Simulation summary

Formula & Symmetry & System & Theory & Remark & Result \\
\hline
CaAg$_{2}$GeSi & I4mm & Ge$_\text{Si}^{×}$, 25 atoms per supercell & r²SCAN-L & - & mean density of states in a window of roughly ±0.4 eV centred on E$_{F}$ 0.314 states/eV per atom \\
NiRhF6 & R-3 & neutral F vacancy, 32-atom cell & DFT-PBEsol & doubtful: the moment doesn't fit the electron count, so bands are partly filled on this k-mesh & mean density of states in a window of roughly ±0.4 eV centred on E$_{F}$ 0.693 states/eV per atom; spin polarization P close to the Fermi level -37.49 %; net magnetic moment of the simulation cell (spin only) 10.88 μB; largest atomic spin magnetic moment 1.738 μB \\
V$_{2}$GaC MAX phase & - & - & DFT-HSE06 & - & mean density of states in a window of roughly ±0.4 eV centred on E$_{F}$ 0.405 states/eV per atom \\
V$_{6}$RhSi & Pm-3 & As$_\text{Si}$, substituted fraction x = 1/4 & r²SCAN+SOC & - & mean density of states in a window of roughly ±0.4 eV centred on E$_{F}$ 1.071 states/eV per atom \\
Sc$_{2}$BiS & R-3m & - & DFT-r2SCAN & - & mean density of states in a window of roughly ±0.4 eV centred on E$_{F}$ 0.492 states/eV per atom \\
NiCu$_{15}$ & P-6m2 & V$_\text{Cu}^{×}$ (site 2 of 5), 48 atoms per supercell & optB88-vdW & - & mean density of states in a window of roughly ±0.4 eV centred on E$_{F}$ 0.354 states/eV per atom \\
ordered Hf$_{0.5}$Ti$_{0.5}$Ir$_{2}$Zn & P4/mmm & Mn$_\text{Ti}$, substituted fraction x = 1/4 & DFT-r2SCAN & doubtful: the average over energy may be far from the value at the Fermi level itself, and can even change the other way & mean density of states in a window of roughly ±0.4 eV centred on E$_{F}$ 0.170 states/eV per atom \\
TiNb$_{2}$WC$_{2}$ & Pm & V$_\text{C}^{×}$ (next to 2 Nb, 1 Ti and 3 W), 24 atoms per supercell & BEEF-vdW & - & mean density of states in a window of roughly ±0.4 eV centred on E$_{F}$ 0.670 states/eV per atom \\
Fe$_{2}$Co$_{3}$ & I4/mmm & - & DFT-PBEsol & - & mean density of states in a window of roughly ±0.4 eV centred on E$_{F}$ 0.841 states/eV per atom; spin polarization P close to the Fermi level -58.63 %; largest atomic spin magnetic moment 2.701 μB \\
D019 WIr$_{3}$ & P6$_{3}$/mmc & vanadium-for-W substitution, substituted fraction x = 1/6 & DFT-PBEsol & - & mean density of states in a window of roughly ±0.4 eV centred on E$_{F}$ 0.537 states/eV per atom \\
Y$_{5}$C & R-3m & N$_\text{C}$, substituted fraction x = 1/4 & DFT-HSE06 & - & mean density of states in a window of roughly ±0.4 eV centred on E$_{F}$ 0.939 states/eV per atom \\
Ca$_{5}$SbP$_{2}$ & Fmmm & Te$_\text{P}$, substituted fraction x = 1/8 & MVS & - & mean density of states in a window of roughly ±0.4 eV centred on E$_{F}$ 0.272 states/eV per atom \\
Ti$_{3}$TaCo$_{8}$ & P-4m2 & Fe$_\text{Co}$ (site 1 of 2), 12.5% Fe-doped & SOGGA11 & - & mean density of states in a window of roughly ±0.4 eV centred on E$_{F}$ 1.429 states/eV per atom; spin polarization P close to the Fermi level -5.30 %; net magnetic moment of the simulation cell (spin only) 1.579 μB; largest atomic spin magnetic moment 0.851 μB \\
WAl$_{3}$ & C2/m & V$_\text{Al}^{×}$ (site 1 of 6), 32 atoms per supercell & EV93 & - & mean density of states in a window of roughly ±0.4 eV centred on E$_{F}$ 0.356 states/eV per atom \\
NbW$_{2}$Mo & F-43m & Ta$_\text{W}$ (next to 4 Mo and 4 W), substituted fraction x = 1/16 & DFT-PBEsol & doubtful & mean density of states in a window of roughly ±0.4 eV centred on E$_{F}$ 0.494 states/eV per atom \\
NiSe$_{2}$ & I4$_{1}$/amd & - & DFT-r2SCAN & - & mean density of states in a window of roughly ±0.4 eV centred on E$_{F}$ 0.431 states/eV per atom \\